First-principles data

[DFT (r2SCAN)] LiCd6 in P4/mmm: mass per unit volume = 7.42 g/cm3, formation energy ΔEcp relative to the most competing phases = 34 meV/atom, cohesive energy = 1.22 eV atom⁻¹, DOS(EF) = 0.30 per eV per atom
[DFT (r2SCAN)] Pd3Pb in Pm-3m: mass per unit volume = 12.96 g/cm3, formation energy ΔEcp relative to the most competing phases = -64 meV/atom, cohesive energy = 4.10 eV atom⁻¹, DOS(EF) = 0.17 per eV per atom; vs experimental value: density = 13.32 g/cm³ (zvyagintsevite)
[DFT (r2SCAN)] HoIrSi3 in I4mm: mass per unit volume = 8.69 g/cm3, formation energy ΔEcp relative to the most competing phases = 15 meV/atom, DOS(EF) = 0.24 per eV per atom
[DFT (r2SCAN)] MnCoGe4 in I4/m: mass per unit volume = 7.40 g/cm3, formation energy ΔEcp relative to the most competing phases = 163 meV/atom, cohesive energy = 3.87 eV atom⁻¹, DOS(EF) = 0.23 per eV per atom
[DFT (r2SCAN)] TiSnO4 in Cmmm, #65: mass per unit volume = 5.67 g/cm3, formation energy ΔEcp relative to the most competing phases = 25 meV/atom, cohesive energy = 5.76 eV atom⁻¹
[rev-vdW-DF2] AgCuAl2S4 in I-4, #82: mass per unit volume = 3.70 g/cm3, formation energy ΔEcp relative to the most competing phases = 12 meV/atom
[DFT (r2SCAN)] orthorhombic MgGeN2 in Pna21, #33: mass per unit volume = 4.42 g/cm3, formation energy ΔEcp relative to the most competing phases = -255 meV/atom, cohesive energy = 4.53 eV atom⁻¹; vs experimental value: density = 4.41 g/cm³ (X-ray density, X-ray powder diffraction)
[rev-vdW-DF2] TaTe3 in Cmcm, #63: mass per unit volume = 8.81 g/cm3, formation energy ΔEcp relative to the most competing phases = 1 meV/atom, DOS(EF) = 0.48 per eV per atom
[DFT (r2SCAN)] Na3BiO4 in P2/c: mass per unit volume = 5.48 g/cm3, formation energy ΔEcp relative to the most competing phases = -73 meV/atom, cohesive energy = 3.64 eV atom⁻¹
[DFT (r2SCAN)] Li3In2 in R-3m: mass per unit volume = 4.40 g/cm3, formation energy ΔEcp relative to the most competing phases = -7 meV/atom, cohesive energy = 2.28 eV atom⁻¹, DOS(EF) = 0.20 per eV per atom
[r2SCAN+rVV10] InTa2Se4 in Imm2, #44: mass per unit volume = 7.72 g/cm3, cohesive energy = 5.13 eV atom⁻¹, DOS(EF) = 0.37 per eV per atom
[DFT (r2SCAN)] La3Ga5GeO14 in P3: mass per unit volume = 5.93 g/cm3, formation energy ΔEcp relative to the most competing phases = 0 meV/atom, cohesive energy = 5.67 eV atom⁻¹
[r2SCAN+U] Ba3Mn2RuO9 in Cm: mass per unit volume = 6.24 g/cm3
[DFT (r2SCAN)] AgCdAlTe3 in Cc, #9: mass per unit volume = 5.41 g/cm3, formation energy ΔEcp relative to the most competing phases = 19 meV/atom, cohesive energy = 2.85 eV atom⁻¹
[DFT (r2SCAN)] ordered Mg0.2Zn0.8Te in I-4, #82: mass per unit volume = 5.19 g/cm3, formation energy ΔEcp relative to the most competing phases = 10 meV/atom, cohesive energy = 2.55 eV atom⁻¹
[r2SCAN+rVV10] MgCd2Te3 in Cc, #9: mass per unit volume = 5.11 g/cm3, formation energy ΔEcp relative to the most competing phases = 1 meV/atom, cohesive energy = 2.67 eV atom⁻¹
[DFT (r2SCAN)] Zn2GeSiN4 in P21: mass per unit volume = 5.51 g/cm3, formation energy ΔEcp relative to the most competing phases = 6 meV/atom, cohesive energy = 4.46 eV atom⁻¹
[r2SCAN+rVV10] Rb2CdO2 in Pbcn, #60: mass per unit volume = 5.06 g/cm3, formation energy ΔEcp relative to the most competing phases = -20 meV/atom, cohesive energy = 3.03 eV atom⁻¹
[DFT (r2SCAN)] Sc4Te3 in I-43d, #220: mass per unit volume = 5.78 g/cm3, formation energy ΔEcp relative to the most competing phases = 92 meV/atom, cohesive energy = 4.34 eV atom⁻¹, DOS(EF) = 0.32 per eV per atom
[DFT (r2SCAN)] HoZrCo4 in F-43m, #216: mass per unit volume = 9.46 g/cm3, formation energy ΔEcp relative to the most competing phases = 41 meV/atom, DOS(EF) = 0.64 per eV per atom
[DFT (r2SCAN)] Nb8TlC4 in C2/m: mass per unit volume = 8.69 g/cm3, formation energy ΔEcp relative to the most competing phases = 63 meV/atom, cohesive energy = 6.94 eV atom⁻¹, DOS(EF) = 0.46 per eV per atom
[DFT (r2SCAN)] stannite-type CuZn2InSe4: mass per unit volume = 5.49 g/cm3, formation energy ΔEcp relative to the most competing phases = 5 meV/atom, cohesive energy = 3.12 eV atom⁻¹
[DFT (r2SCAN)] Sc2GaSn3 in Amm2, #38: mass per unit volume = 6.43 g/cm3, formation energy ΔEcp relative to the most competing phases = 48 meV/atom, cohesive energy = 3.91 eV atom⁻¹, DOS(EF) = 0.53 per eV per atom
[r2SCAN+rVV10] In4Sb3P in Pmm2: mass per unit volume = 5.52 g/cm3, formation energy ΔEcp relative to the most competing phases = 25 meV/atom, cohesive energy = 3.03 eV atom⁻¹
[DFT (r2SCAN)] Fe5Co3 in Im-3m, #229: mass per unit volume = 8.30 g/cm3, formation energy ΔEcp relative to the most competing phases = -1 meV/atom, cohesive energy = 4.87 eV atom⁻¹, DOS(EF) = 0.24 per eV per atom
[r2SCAN+rVV10] BaAlGeF in P4/nmm, #129: mass per unit volume = 4.88 g/cm3, formation energy ΔEcp relative to the most competing phases = -27 meV/atom, cohesive energy = 4.66 eV atom⁻¹, DOS(EF) = 0.12 per eV per atom
[vdW-DF3-opt2] Sc2GeTe4 in C2/m: mass per unit volume = 5.45 g/cm3, formation energy ΔEcp relative to the most competing phases = 39 meV/atom
[DFT (r2SCAN)] L10 MnIr in P4/mmm, #123: mass per unit volume = 15.14 g/cm3, formation energy ΔEcp relative to the most competing phases = -132 meV/atom, cohesive energy = 5.65 eV atom⁻¹, DOS(EF) = 0.47 per eV per atom
[DFT (r2SCAN)] CaTi2O4 in Cmcm, #63: mass per unit volume = 4.44 g/cm3, formation energy ΔEcp relative to the most competing phases = 32 meV/atom, cohesive energy = 6.49 eV atom⁻¹, DOS(EF) = 0.39 per eV per atom
[DFT (r2SCAN)] Ca3Sc2Ge3O12 in Ia-3d, #230: mass per unit volume = 4.21 g/cm3, formation energy ΔEcp relative to the most competing phases = -67 meV/atom, cohesive energy = 5.94 eV atom⁻¹
[r2SCAN+U] MoP2O7 in C2, #5: mass per unit volume = 3.71 g/cm3, formation energy ΔEcp relative to the most competing phases = 20 meV/atom
[DFT (r2SCAN)] Gd2Ni2Al in Immm: mass per unit volume = 8.02 g/cm3, formation energy ΔEcp relative to the most competing phases = -12 meV/atom, cohesive energy = 4.64 eV atom⁻¹, DOS(EF) = 0.72 per eV per atom